DFT results

AlN (space group #186), ordered substitutional alloy with Sc occupying 1/4 of the Al sites, wurtzite structure, neutral Al3ScN4 cell of symmetry P3m1, Sc fills whole (0001) planes, in tension along [0001], other stresses relaxed by HSE06 on r2SCAN geometries (remark: not checked against measurements; earlier instabilities weren't tested) -> estimated ideal tensile strength σ_ideal at the r2SCAN peak-stress strain 35.6 GPa
bare C54-TiSi2(001), surface Si atom (bonded to 2 Si and 3 Ti, and to C of the adsorbate; 0.1 Å above the adsorbate-free surface's top heavy atom) beside intact adsorbed CO, coverage 0.64 per nm² by PBEsol ΔSCF on r2SCAN+rVV10 geometries (remark: its lab check passed, but had no case like this; the thin slab distorts; the surface is metastable, as it has a lower form) -> silicon 2p3/2 electron binding energy below the Fermi level after calibration against a single experimental peak 99.45 eV, Si 2p3/2 CLS relative to the substrate component 0.29 eV
an isolated pair of neutral P and Ar atoms, lowest electronic state found, head-on collision, by centre-of-mass energy by scalar-relativistic LDA (remark: not checked against measurements) -> classical turning point at 1000 eV 0.4325 Å, classical turning point at 3000 eV 0.2691 Å
reduced-density amorphous InGaZnO4 (ρ = 4.75 g cm⁻³), In atom (with a share of the trapped electrons; neighbours O at 2.19 and 2.44 Å; nearest metal Zn at 3.35 Å; 2.91 Å from the defect) at an O vacancy holding one H (charge -1; as H on metal; the missing O was bonded to 3 In; nearest metals In at 2.0 Å, In at 2.6 Å, In at 2.9 Å, Zn at 3.1 Å and In at 3.6 Å) by r²SCAN (remark: a learned potential made the glass; metals trap two of the electrons, and in HSE06 such forms are almost never as stable as charge +1) -> additional s electron count in the atom's sphere compared with its defect-free value 0.41
amorphous SiO2 with 4.1 OH per nm², reaction OH* + triazole → C2H2N3* + H2O (triazole = 1,2,4-triazole), 1.45 nm² cell, gas at 10 Pa by transition-state theory on ωB97M-V//r2SCAN+rVV10 (remark: r2SCAN+rVV10 missed its lab check on sticking probabilities; one patch of a glass that a learned potential made; the slab has a lower form) -> Arrhenius activation energy referenced to the adsorbed state at 250 °C 1.45 eV, log10 k_fwd (k_fwd in s⁻¹, adsorbed reactant) at 250 °C -2.5, log10 of the back-reaction rate constant in s⁻¹ at 250 °C 6.7, log10 of the reaction probability per impingement at T = 250 °C -8.7
NiSi (space group #62), germanium interstitial migration, axes b < a < c by r²SCAN -> germanium Bader net charge in the minimum-energy state 0.23 e, μ(Ge) in the lowest-energy state 0.0 Bohr magnetons, ΔV_rel (ground state) 21.7 Å^3, shortest Ge-Ni distance in the lowest-energy state 2.19 Å, shortest Ge-Si distance in the lowest-energy state 2.56 Å
polar orthorhombic (Pca21) HfO2 with Si on 6.25% of the cation sites, (111) film at +1% biaxial strain, one quasi-random Hf30Si2O64 cell, uniform polarization reversal with oxygen crossing the cation planes, through Pbcm by r2SCAN+rVV10 -> volume per cation site (TS) 33.07 Å^3, calculated band gap (at the transition state) 4.60 eV
amorphous Si2N2O, reaction Si-O + HBr → Si-Br + H-O of one molecule with one Si-O bond, mean over 3 typical bonds by rev-vdW-DF2 on r2SCAN+rVV10 geometries (remark: barely checked against measurements; a learned potential made the glass; probably about 0.2 eV too low, to judge by coupled cluster on molecules; many such bonds gave no path; at some sites the attacked bond doesn't fully break) -> energy of the activated complex relative to the free gas and the bare glass 3.41 eV, activation energy Ea from the lowest-energy pre-reaction state at the bond 1.30 eV
BAs (space group F-43m), antiphase boundary on (110), after sliding sideways from the ideal structure, under 2% tensile biaxial strain in the plane by r²SCAN -> expansion normal to the fault plane -0.001 Å
Cl substituting for Si at the coincidence interface of Si-terminated CoSi2(111) with two sheets of graphene, one solute atom per 1.10 nm², matched at 3:7 surface cells, rotated by 10.9°, graphene strained by 0.1% and 0.1% by r2SCAN+rVV10 (remark: not checked against measurements; an idealized interface, with no sites tried inside the graphene) -> substitutional-solute segregation energy to the CoSi2 fracture surface from bulk CoSi2 (negative for favorable segregation) -3.57 eV
bare W(110), reaction Mo(CO)6 → Mo(CO)5* + CO* at a full inhibitor layer of benzotriazole (bound by benzotriazole → C6H5N3*; 2.0 per nm²), 1.48 nm² cell, gas at 10 Pa by transition-state theory on rev-vdW-DF2//r2SCAN+rVV10 (remark: not checked against measurements; from a constrained structure, not a true saddle; with estimated vibrations) -> log10 of the back-reaction rate constant in s⁻¹ at 250 °C 5.3, log10 of forward reaction events per site per second at 250 °C, disregarding the reverse reaction 4.1
AlN, layered hexagonal, buckling suppressed by constraint, Sc dopant on 33.3% of cation sites, stress-free, one quasi-random Al32Sc16N48 cell by HSE06 on r2SCAN+rVV10 geometries (remark: not checked against measurements) -> valence-band-edge shift from the wurtzite phase, referenced to the anions 1.32 eV, conduction-band offset relative to the wurtzite phase, aligned at the anions -0.53 eV
eta2-CuAl, r2SCAN structure, axes b < c < a by PBEsol -> resistivity-mean free path product ρλ in the constant-λ approximation (from the orientationally averaged conductivity) 12.1 ×10⁻¹⁶ Ω m²
the gas-phase dissociation BH(PH3) → BH + PH3 by CCSD(T)//ωB97X-D3(BJ) (remark: not checked against measurements) -> BDE(0 K) 0.67 eV
(OH + H)/Ge(100)-(2×1) with one pair on every dimer and all pairs oriented alike along the row, band of the C-H stretch of CH2 bonded to C and N (mixed with the symmetric C-H stretch of CH3 bonded to N; the lower in wavenumber of 2 such; one mode per cell) at the reacting site after the step O-H* + Hf(NEtMe)4 → O-Hf(NEtMe)3* + HNEtMe, 1.3 nm² cell by rev-vdW-DF2 (remark: the product may have lower forms) -> harmonic frequency 2858 cm⁻¹
fcc Co, iridium on a lattice site (Ir(Co)) by RPBE -> local magnetic moment on the solute atom 0.6 Bohr magnetons, defect-induced change in total magnetic moment -1.4 Bohr magnetons
one Mo atom on free-standing monolayer 1H-MoS2 with Nb in place of one Mo by r2SCAN+rVV10 (remark: not checked against measurements; a trap on the path costs more to leave; assumes that the spin changes freely) -> trans-sheet penetration energy barrier measured from the as-landed position 3.05 eV
amorphous In-Ga oxide (In:Ga = 3:1), In atom (neighbours O at 2.07, 2.07, 2.12, 2.18 and 2.34 Å; nearest metal In at 3.08 Å; 3.35 Å from the defect) at interstitial H (charge +1; as a hydroxyl; nearest metals Ga at 2.3 Å, In at 2.6 Å, In at 2.8 Å, In at 3.0 Å and In at 3.0 Å) by HSE06 ΔSCF on r2SCAN geometries (remark: not checked against measurements; a learned potential made the glass; without the cell's charged background, about 0.2 eV higher per unit of positive charge) -> In 3d core-level binding energy shift relative to the In average in the defect-free film 0.17 eV
interfacial Ti in the Ir(111)/SiO2(0001) coincidence interface (crystalline SiO2, α-quartz structure, O-terminated), most stable site, one solute atom per 0.83 nm², matched at 13:4 surface cells, rotated by 13.9°, SiO2 strained by -0.4% and -0.4% by r²SCAN (remark: an idealized interface, with no sites tried inside the SiO2; the partner has distorted) -> solute-to-nearest-O distance for the Ti solute 1.88 Å, solute-to-nearest-Ir distance for the Ti solute 2.41 Å, Bader charge on the Ti solute atom 2.03 e, Voronoi volume VV of solute Ti 11.3 Å^3
fluorinated monoclinic HfO2(001), with 7.6 bridging F per nm², recoil ejection of Hf from the surface, kick along the outward normal to the Hf atom, which has 4 Hf-O and 2 Hf-F bonds to the surface and lies 1.13 Å below the highest atom, 1.06 nm² cell at 0 K, one trajectory after a recoil of 17.35 eV by r2SCAN molecular dynamics (remark: may be off, as the trajectory didn't conserve energy well) -> change in potential energy ΔU at t = 138.08 fs 10.77 eV, change in potential energy ΔU at t = 181.38 fs 10.83 eV, change in potential energy ΔU at t = 225.27 fs 11.80 eV, change in potential energy ΔU at t = 278.78 fs 11.98 eV, change in potential energy ΔU at t = 330.17 fs 13.34 eV, change in potential energy ΔU at t = 371.67 fs 13.08 eV
reaction SiCl2I* → SiCl2* + I* on hexagonal MoSi2(10-11) by non-spin-polarized r2SCAN+rVV10//rev-vdW-DF2 in VASP (remark: the same calculation in rev-vdW-DF2 missed its lab check; these minima needn't be the lowest) -> Ea,fwd (from the adjacent pre-TS minimum) 0.137 eV, activation energy for the back reaction from the local minimum just after the saddle point 0.564 eV
solid Hf(C5Me5)(BH4)3, molecular crystal, space group P-1, 2 formula units per primitive cell, hypothetical packing copied from the Zr analogue by rev-vdW-DF2 -> average Hf–C bond length 2.492 Å, average Hf–B bond length 2.336 Å, shortest intermolecular boron–hydrogen contact distance 2.87 Å, min. intermol. H-H dist. 2.17 Å, shortest intermolecular carbon–hydrogen contact distance 2.90 Å
Si(001) surface with a 2×1 surface unit cell and Cl termination, reaction H2(g) + Cl* → H* + HCl(g) (exchange with a surface group; the two bonds swap partners) at a surface Ge atom next to Si, 2.36 nm² cell by transition-state theory on HSE06-D3(BJ)//r2SCAN+rVV10 with a ωB97M-V cluster correction (remark: not checked against measurements; other bonds change too) -> log10(rate/s⁻¹) per free site from the gas at 1 Torr, 400 °C -9.8, log10(rate/s⁻¹) per free site from the gas at 1 Torr, 600 °C -6.6, log10(rate/s⁻¹) per free site from the gas at 1 Torr, 800 °C -4.6, log10(rate/s⁻¹) per free site from the gas at 1 Torr, 1000 °C -3.2
bare Ru(0001) surface, surface Ru atom (bonded to 9 Ru, and to C and Hf of the adsorbate; 0.1 Å above the adsorbate-free surface's top heavy atom) beside reacted HfCp2Me2 (split into C11H13Hf (on Ru) and CH3 (on Ru)), coverage 0.99 per nm² by r2SCAN+rVV10 (remark: other products may be lower) -> smallest bond length d(Ru–Ru) 2.60 Å, Ru-Ru bond length (max) 2.76 Å, surface–adsorbate Ru–C bond length 2.15 Å, surface–adsorbate Ru–Hf bond length 2.72 Å
dissociative attachment of a free electron to TaHCl4 (gas phase, products TaCl4⁻ and H) by r2SCAN-D4//ωB97X-D3(BJ) (remark: not checked against measurements; a ground state's spin is unsure) -> Eth (thermochemical, 0 K) 0.79 eV
amorphous indium-zinc oxide (1:1 In:Zn), 12 non-hydroxyl O atoms (those within 4 Å of the defect) at interstitial H (charge -1; as a hydroxyl; nearest metals In at 2.6 Å, In at 2.6 Å, Zn at 2.7 Å, In at 2.7 Å and Zn at 2.7 Å) by r²SCAN (remark: not checked against measurements; a learned potential made the glass; the structure isn't a minimum in HSE06; it may ionize in a larger cell; metals trap two of the electrons, and in HSE06 such forms are almost never as stable as charge +1; includes a lasting rearrangement of the glass; without the cell's charged background, about 0.2 eV higher per unit of positive charge) -> mean O 1s ΔBE (initial state, same atoms, defective minus defect-free) -0.24 eV
isolated In⁰–Lu⁰ atom pair, lowest electronic state found, classical scattering by the repulsive part of the potential, by centre-of-mass energy by scalar-relativistic LDA (remark: not checked against measurements) -> diffusion cross section at 100 eV 5.35 Å², diffusion cross section at 300 eV 3.42 Å², diffusion cross section at 1000 eV 1.98 Å², diffusion cross section at 3000 eV 1.12 Å²
near-interface oxygen vacancy in a-HfO2/a-InGa3Zn2O8, 1.0 Å into the amorphous HfO2 from interface 1, at a site bonded to 3 Hf by HSE06 (remark: one site in one model; shallow levels aren't counted; includes a wider rearrangement of the stack; a lower structure may be missing) -> charge state stable throughout the band gap of amorphous InGa3Zn2O8 2 e
reaction Ir(CH2CHCH2)3(g) + AlH3(N(CH3)3)(g) → IrAl(s) + 11/2 C2H4(g) + HCN(g) + 2 H2(g) by rev-vdW-DF2 (remark: this method missed its lab check, putting depositions too far uphill) -> reaction energy without zero-point or thermal corrections 0.94 eV, ΔG_rxn (200 °C, each gas at 1 bar) -4.30 eV, ΔG_rxn (300 °C, each gas at 1 bar) -5.27 eV, ΔG_rxn (400 °C, each gas at 1 bar) -6.25 eV
dissociative electron attachment to gas-phase SO2(OH) forming OH⁻ and SO2 by ωB97M-V//ωB97X-D3(BJ) (remark: not checked against measurements) -> Eth (thermochemical, 0 K) -0.59 eV
interstitial H near the interface of HfO2/SiO2 on Si(001), 6.5 Å into the Si from interface 1, the upper (001) face of Si against SiO2, bonded to 2 Si at charge +1, bonded to 1 Si at charge -1 by HSE06 (remark: one site in one model; its depth differs with its charge; this method missed its lab check) -> effective Hubbard correlation energy U of the defect at charge 0 -0.23 eV
amorphous indium-zinc oxide (1:2 In:Zn), O atom (bonded to 1 In and 3 Zn; 3.19 Å from the defect) at an O vacancy holding one H (charge +1; as H on metal; the missing O was bonded to 2 In and 2 Zn; nearest metals Zn at 1.9 Å, In at 2.1 Å, In at 2.3 Å, Zn at 2.9 Å and Zn at 3.5 Å) by HSE06 on r2SCAN geometries (remark: such values missed their lab check; a learned potential made the glass) -> C_Q(¹⁷O) 2.07 MHz